Simulation summary

formula; space group; method; remark; magnetization M [Bohr magnetons per atom]
Sr2BN2Cl; Pnma; DFT-r2SCAN; -; 0.00
MgBr2; P-3m1; DFT-PBE; -; 0.00
Li2Mn2Hg13O3; Pm; DFT-r2SCAN; -; 0.02
LiMnPtSn; F-43m; DFT-r2SCAN; -; 1.03
orthorhombic Cs2BeS2; Ibam, orthorhombic; DFT-r2SCAN; -; 0.00
Ca2BeWN4; I-4; r2SCAN+rVV10; -; 0.00
rhombohedral Mg2ScNbO6; R3, rhombohedral; DFT-PBE; -; 0.00
orthorhombic Sr4Mg2PdGe3; Immm, orthorhombic; DFT-r2SCAN; -; 0.00
orthorhombic LiCuS; Pnma, orthorhombic; r2SCANh; -; 0.00
hexagonal ScRu2; P6_3/mmc, hexagonal; DFT-PBE; -; 0.00
Na3O(NO2); Amm2; DFT-r2SCAN; -; 0.00
tetragonal UCoGa5; P4/mmm, tetragonal; DFT-PBE; -; 0.00
cubic K2AgCuF6; Fm-3m, cubic; DFT-HSE06; -; 0.00
Rb3K3Ag2O2; R-3m; r2SCAN+rVV10; -; 0.00
cubic Sc4Rh7Si6; Im-3m, cubic; DFT-PBE; -; 0.00
hexagonal K3Mn2OsH9; P6_3/mmc, hexagonal; r2SCAN+rVV10; -; 0.00
Li5Mg3MoO8F; P1; DFT-r2SCAN; -; 0.00
orthorhombic SrIn2Po4; Cccm, orthorhombic; DFT-r2SCAN; -; 0.00
rhombohedral MgCo4P; R3m, rhombohedral; DFT-r2SCAN; -; 0.92
orthorhombic Na2PtO2; Immm, orthorhombic; DFT-HSE06; -; 0.00
hexagonal YAuGe; P6_3mc, hexagonal; DFT-PBEsol; -; 0.00
tetragonal Rb3TlSi2F12; P-4m2, tetragonal; DFT-PBE; -; 0.00
monoclinic K2CaHfTe4; P2/m, monoclinic; DFT-PBE; -; 0.00
Li2LaGe2; I4/mmm; DFT-r2SCAN; -; 0.00
monoclinic ZnS2O7; C2/c, monoclinic; DFT-r2SCAN; -; 0.00
rhombohedral Co2S3; R-3c, rhombohedral; r2SCAN+rVV10; -; 0.00
NaOH·4H2O; Pm; r2SCAN+rVV10; -; 0.00
monoclinic TlPbO2Cl; C2/m, monoclinic; DFT-HSE06; -; 0.00
Na5LiO3; Amm2; DFT-PBE; -; 0.00
tetragonal TmAu4; I4/m, tetragonal; DFT-PBE; 4f moments left out; 0.00
tetragonal TiVF6; P4/mcc, tetragonal; r2SCAN+rVV10; the magnetic order is undecided; 0.38
ZnGa2GeN4; I-4; r2SCANh; -; 0.00